Computed values

At the DFT (r2SCAN) level, SrPdCuSbAs [P4/nmm] shows a principal component of the electric field gradient at the strontium site of 1.33 ×10²¹ V/m², an EFG asymmetry parameter η at the Sr site of 0.00, a magnitude of the Sr quadrupole coupling constant of 9.84 MHz, a frequency of the uppermost Sr NQR line of 1.64 MHz, a principal component of the electric field gradient at the copper site of -0.55 ×10²¹ V/m² and an EFG asymmetry parameter η at the Cu site of 0.00.
According to DFT (r2SCAN), BaIn2O4 [Pnma] has a principal component of the electric field gradient at the barium site of -12.6 ×10²¹ V/m², an EFG asymmetry parameter η at the Ba site of 0.83, a magnitude of the Ba quadrupole coupling constant of 71.9 MHz and a frequency of the uppermost Ba NQR line of 39.9 MHz.
According to DFT (r2SCAN), ZnPtO<sub>3</sub> [R-3] has a principal component of the electric field gradient at the zinc site of 4.86 ×10²¹ V/m², an EFG asymmetry parameter η at the Zn site of 0.00, a magnitude of the Zn quadrupole coupling constant of 14.3 MHz, a frequency of the uppermost Zn NQR line of 4.30 MHz, a principal component of the electric field gradient at the oxygen site of -11.9 ×10²¹ V/m² and an EFG asymmetry parameter η at the O site of 0.27.
At the DFT (r2SCAN) level, La<sub>2</sub>RhAgIn [P2<sub>1</sub>/m] shows a principal component of the electric field gradient at the rhodium site of -18.5 ×10²¹ V/m², an EFG asymmetry parameter η at the Rh site of 0.51, a principal component of the electric field gradient at the silver site of 8.60 ×10²¹ V/m², an EFG asymmetry parameter η at the Ag site of 0.90, a principal component of the electric field gradient at the indium site of -13.9 ×10²¹ V/m² and an EFG asymmetry parameter η at the In site of 0.21.
At the DFT (r2SCAN) level, LiIrPt2 [Cmmm] shows a principal component of the electric field gradient at the lithium site of 0.13 ×10²¹ V/m², an EFG asymmetry parameter η at the Li site of 0.34, a magnitude of the Li quadrupole coupling constant of 0.121 MHz and a frequency of the uppermost Li NQR line of 0.062 MHz.
According to DFT (r2SCAN), Cd2SnO4 [Pbam] has a principal component of the electric field gradient at the cadmium site of -5.94 ×10²¹ V/m², an EFG asymmetry parameter η at the Cd site of 0.39, a principal component of the electric field gradient at the tin site of 9.23 ×10²¹ V/m² and an EFG asymmetry parameter η at the Sn site of 0.84.
According to r2SCAN+rVV10, EuBi<sub>2</sub> [I4<sub>1</sub>/amd] has a principal component of the electric field gradient at the europium site of -1.32 ×10²¹ V/m², an EFG asymmetry parameter η at the Eu site of 0.94, a magnitude of the Eu quadrupole coupling constant of 28.7 MHz and a frequency of the uppermost Eu NQR line of 7.68 MHz.
At the DFT (r2SCAN) level, zinc orthosilicate [Pnma] shows a principal component of the electric field gradient at the silicon site of 1.74 ×10²¹ V/m² and an EFG asymmetry parameter η at the Si site of 0.83.